Simulation summary

tetragonal Na2AlH5 in #123 (under biaxial strain of +3.6% in the (110) plane, other dimensions fixed) was studied in AM05, where its hole effective mass (harmonic mean over directions) equals 0.988 m₀, its elastic strain energy equals 6.143 meV per atom and its ⟨σ∥⟩ (tension positive) equals 2.026 GPa.
rhombohedral SrGeF6 in #166 was studied in r2SCAN, where its hole effective mass (harmonic mean over directions) equals 2.744 m₀, its Hill shear modulus equals 27.82 GPa, its Hill Young's modulus EH equals 73.31 GPa, its c11 equals 105.1 GPa and its c12 equals 59.69 GPa.
monoclinic InSbS2 in #12 was studied in r2SCAN (remark: doubtful), where its hole effective mass (harmonic mean over directions) equals 0.313 m₀.
Within rev-vdW-DF2, monoclinic PNO2Br6 in #12 (remark: doubtful: the gap is so narrow that the bands may be inverted) is found to have a hole effective mass (harmonic mean over directions) of 1.759 m₀.
monoclinic Rb2BaCd2S4 in #12 (lattice fixed to that of Cs2BaCd2S4) was studied in PBEsol (remark: doubtful), where its hole effective mass (harmonic mean over directions) equals 1.159 m₀.
rhombohedral Pb4S2SeTe in #166 (R-3m-ordered, unlike-pair fraction 20%) was studied in PBEsol (remark: doubtful: the gap is so narrow that the bands may be inverted), where its hole effective mass (harmonic mean over directions) equals 0.116 m₀.
Within HISS, monoclinic C6H8N2O2S in #14 (remark: doubtful) is found to have a hole effective mass (harmonic mean over directions) of 4.378 m₀.
triclinic C3H7PO2 in #2 (at p = 1 GPa) was studied in rVV10, where its hole effective mass (harmonic mean over directions) equals 2.038 m₀.
C22Cl14 in C2/m was studied in PBEsol+D3(BJ), where its hole effective mass (harmonic mean over directions) equals 1.022 m₀.
Within GLLB-SC, cubic Pb2AlNbO6 in #225 is found to have a hole effective mass (harmonic mean over directions) of 0.525 m₀.
Hg3Cd5S7Se in P3m1 (on the lattice of Hg3Zn5S7Se) was studied in GLLB-SC, where its hole effective mass (harmonic mean over directions) equals 0.305 m₀.
C4OS5 in Pc (at 8 GPa) was studied in r2SCAN+D3(BJ), where its hole effective mass (harmonic mean over directions) equals 1.231 m₀.
Within PBEsol, tetragonal KLaZrSnO6 in #82 (under biaxial strain of +2% in the (110) plane, other dimensions fixed) is found to have a hole effective mass (harmonic mean over directions) of 1.676 m₀, an elastic strain energy of 12.23 meV per atom and a ⟨σ∥⟩ (tension positive) of 7.256 GPa.
Within AK13, trigonal HfW2S8 in #164 is found to have a hole effective mass (harmonic mean over directions) of 1.950 m₀.
Cs4RbCuSb2 in R-3m (+2% uniaxial strain along [1-100]) was studied in GLLB-SC (remark: doubtful), where its hole effective mass (harmonic mean over directions) equals 1.157 m₀.
CaInCl3 in R3m was studied in LDA (remark: doubtful), where its hole effective mass (harmonic mean over directions) equals 2.501 m₀.
Within PBEsol, monoclinic Te2SeSO8 in #8 (uniaxially strained by -0.5% along [010]) (remark: doubtful) is found to have a hole effective mass (harmonic mean over directions) of 2.632 m₀.
Hf2ZrSnS8 in P1 was studied in r2SCAN+D3(BJ), where its hole effective mass (harmonic mean over directions) equals 0.843 m₀ and its E − E(P2 ordering) equals -0.499 meV per atom.
Within r2SCAN+D3(BJ), triclinic C7H5Br2NO2 in #2 (uniaxially strained by +1% along [010]) is found to have a hole effective mass (harmonic mean over directions) of 2.715 m₀, an elastic strain energy of 0.080 meV per atom and a uniaxial stress (tension positive) of 0.243 GPa.
orthorhombic Rb4O8ICl3 in #44 (uniaxially strained by +2% along [010]) was studied in HLE16 (remark: doubtful), where its hole effective mass (harmonic mean over directions) equals 3.045 m₀.
Within r2SCAN, monoclinic Sr2MnO3 in #15 (remark: not the ground state; doubtful) is found to have a hole effective mass (harmonic mean over directions) of 4.228 m₀.
tetragonal BeMg3S4 in #121 (lattice fixed to that of BeCd3S4) was studied in GLLB-SC, where its hole effective mass (harmonic mean over directions) equals 0.771 m₀.
monoclinic C5Cl3MnO5Sn in #14 (under biaxial strain of +2% in the (001) plane, other dimensions fixed) was studied in r2SCAN (remark: doubtful), where its hole effective mass (harmonic mean over directions) equals 8.920 m₀.
2H-ScCuO2 in #194 was studied in PBEsol (remark: doubtful), where its hole effective mass (harmonic mean over directions) equals 1.999 m₀.
cubic Ne in #225 (at p = 4.5 GPa) was studied in HSE06+D3 (remark: doubtful), where its hole effective mass (harmonic mean over directions) equals 3.795 m₀.
Within LDA, monoclinic SrAg2Te2 in #15 is found to have a hole effective mass (harmonic mean over directions) of 0.332 m₀.
Within r2SCAN+rVV10, tetragonal Sr2Ca2Sb2Te in #139 is found to have a hole effective mass (harmonic mean over directions) of 0.321 m₀.
Ag2Zn2AlGaSe6 in P1 (-1.5% uniaxial strain along [010]) was studied in r2SCAN, where its hole effective mass (harmonic mean over directions) equals 0.872 m₀, its elastic strain energy equals 1.044 meV per atom and its uniaxial stress (tension positive) equals -0.928 GPa.
Within r2SCAN+D3(BJ), triclinic CH3N3O2S in #2 (uniaxially strained by +2% along [001]) (remark: doubtful) is found to have a hole effective mass (harmonic mean over directions) of 4.875 m₀.
orthorhombic InB3N4 in #38 (ε_biax = -0.75% in the (010) plane) was studied in mTASK, where its hole effective mass (harmonic mean over directions) equals 0.618 m₀.
Within r2SCAN, triclinic Sr2CaGa2P4 in #1 ([100] axis strained by +1.5%, remaining dimensions unchanged) is found to have a hole effective mass (harmonic mean over directions) of 0.356 m₀.
InGa5Te3Se3 in Cm (+1% biaxial strain in the (001) plane, other dimensions held) was studied in vdW-DF-cx, where its hole effective mass (harmonic mean over directions) equals 0.406 m₀.